PBEsol ΔSCF on r²SCAN+rVV10 geometries run on bare a-Al2O3, surface Al atom (bonded to 5 O; 2.4 Å below the adsorbate-free surface's top heavy atom) beside reacted AlMe2Cl (split into C2H6Al (on Al and O) and Cl (on Al)), coverage 0.90 per nm² (remark: its lab check passed, but had no case like this; one small patch, and a learned potential made the glass; other products may be lower) finished: Al 2p3/2 binding energy shift relative to the substrate peak = 0.04 eV
PBEsol ΔSCF on r²SCAN+rVV10 geometries run on NiAl(110) (clean surface), surface Al atom (bonded to 6 Ni and 2 Al, and to C and Al of the adsorbate; 0.3 Å above the adsorbate-free surface's top heavy atom) beside intact adsorbed AlMe3, coverage 1.08 per nm² (remark: its lab check passed, but had no case like this) finished: Al 2p3/2 binding energy shift relative to the substrate peak = 0.27 eV
RPBE ΔSCF on r²SCAN+rVV10 geometries run on RuAl(110) (clean surface), surface Al atom (bonded to 6 Ru and 3 Al, and to F of the adsorbate; level with the adsorbate-free surface's top heavy atom) beside reacted ClF3 (split into Cl (on Al and Ru), F (on Al and Ru) and 2 × F (on Al)), coverage 1.00 per nm² (remark: its lab check passed, but had no case like this; other products may be lower) finished: Al 2p3/2 binding energy shift relative to the substrate peak = 0.64 eV
r²SCAN ΔSCF on r²SCAN+rVV10 geometries run on Si(100)-(2×1), with one OH and one H on each dimer, and every OH on the same side of the row, Al atom (bonded to H and 2 C, and to O of the surface) of intact adsorbed AlHMe2, coverage 0.85 per nm² (remark: not checked against measurements) finished: core-level Al 2p3/2 binding-energy shift (relative to Al bonded to H and 2 C in gaseous AlHMe2) = -2.68 eV, initial-state part of the Al 2p3/2 shift (relative to Al bonded to H and 2 C in gaseous AlHMe2) = -1.00 eV, final-state (screening) part of the Al 2p3/2 shift (relative to Al bonded to H and 2 C in gaseous AlHMe2) = -1.68 eV